Computed values

According to r2SCAN molecular dynamics, the recoil ejection of GeF from the surface of bare p(2×2) buckled-dimer (100) surface of germanium modified by adding 9.4 fluorine atoms per square nanometer (kick along the outward normal to the group GeF as a whole, which has 2 Ge-Ge and 2 Ge-F bonds to the surface and whose Ge lies 1.73 Å below the highest atom, 1.28 nm² cell at 0 K, one trajectory after a recoil of 5.927 eV) has a kinetic energy of the GeF along the normal (at 150.38 fs) of 1.43 eV, a kinetic energy of the GeF along the normal (at 179.8 fs) of 1.21 eV and a kinetic energy of the GeF along the normal (at 212.49 fs) of 1.07 eV.

According to harmonic transition-state theory on rev-vdW-DF2, the fragmentation of the adsorbed aluminum amidinate Al(Me-amd)(C2H5)2 into adsorbed Al(Me-amd)(C2H5) and adsorbed C2H5 on Al3Sc(111) terminated by a plane of aluminum and scandium atoms (Me-amd: N,N'-dimethylacetamidinate) (remark: this method missed its lab check on barriers) has a log10 of the reaction probability per collision from the gas (300 °C) of -0.8.

At the transition-state theory on HSE06//r2SCAN+rVV10 level, a single Bi adatom on Si(100)-(2×1), with one H on each dimer atom (remark: the same calculation in r2SCAN+rVV10 missed its lab check on barriers; the prefactor is assumed, and may be tenfold off) shows a rate per path of hopping in the easiest direction (25 °C) of 4.1e-20 s⁻¹, a rate per path of hopping in the easiest direction (100 °C) of 1.5e-13 s⁻¹, a rate per path of hopping in the easiest direction (250 °C) of 5e-06 s⁻¹ and a rate per path of hopping in the easiest direction (400 °C) of 0.078 s⁻¹.

At the HSE06-D3(BJ)//r2SCAN+rVV10 level, the etch step (*O)2SiF2 + HF(g) + NH3(g) → (*O)SiF3 + *OH + NH3(g) (HF breaking the Si-O back bond, with NH3 as the proton's relay) on F-covered SiO2(0001) (α-quartz, 9.7 F/nm²) (1.44 nm² cell) (remark: r2SCAN+rVV10 missed its lab check on barriers; a barrierless path may exist; a better way to the gas may need less; a higher saddle may lie on the way; the saddle covers only a later part of the step) shows an overall barrier (largest rise from any state to a later one, desorption included) of 0.80 eV.